Calculated properties

Crystal & Space group & Theory & Remark & Result \\
\hline
beta-tin selenide & - & r2SCAN+SOC & The undoped crystal's own electrons and holes change the coefficient by 10 μV/K or more up to 10¹⁸ per cm³ at 600 K and up to 10¹⁹ at 900 K, and the second set's often at heavier doping and lower temperature too. Those values hang on the gap, and on giving electrons and holes the same relaxation time. r2SCAN usually makes a gap too narrow. HSE06 gives these bands a gap of 0.45 eV & intrinsic Seebeck coefficient at 300 K with DOS scattering 325 μV/K; intrinsic Seebeck coefficient at 600 K with DOS scattering 85 μV/K; intrinsic Seebeck coefficient at 900 K with DOS scattering -12 μV/K \\
MgBeS$_{2}$ & Cm & DFT (r2SCAN) & - & max. polar LO freq. 601 cm-1 \\